First-principles data

monoclinic O$_{2}$Zr [P2$_{1}$/c, no. 14], Nb–Sr complex (Nb$_\text{Zr}$–Sr$_\text{Zr}$), charge 0, spin 1/2, about C1 symmetry, nucleus: Zr with 7 O at 1.98 to 2.49 Å, 2.1 Å from the atom with the most spin; PBEsol on HSE06 geometries (remark: this charge is never the stable one); ⁹¹Zr quadrupole coupling constant C$_{Q}$: -52.0 MHz; Voronoi spin population of the atom: -0.010 electrons